Calculated properties

MoReTe4 (molybdenum rhenium telluride) (space group P-6m2), P = 6 GPa
functional: rev-vdW-DF2
mean density of states in a window of roughly ±0.2 eV centred on EF: 0.609 states/eV per atom

CuNbO3 (copper niobium oxide) (space group R-3c), [1-100] axis strained uniaxially by -2.4%
functional: PET-OMat-S (machine-learned potential)
energy difference ΔE with respect to the unstrained lattice: 3.320 meV per atom
σ_uniaxial (tensile > 0): -3.923 GPa

TaNbSe2S2I4, 2D form
functional: PBE
remark: doubtful
electron band mass: 1.00 mₑ

CdCrTe2 (cadmium chromium telluride) (space group R3m)
functional: PBEsol
total magnetic moment per atom: 1.0 μB per atom